Calculated properties

DFT (PBE) predicts that Pt2CdIn3Zn2 in I4mm (remark: doubtful: it includes the strain energy of another functional's geometry) has an energy of mixing from PtCd2Zn and PtIn2Zn in the P4/mmm structure of -35.83 meV/atom.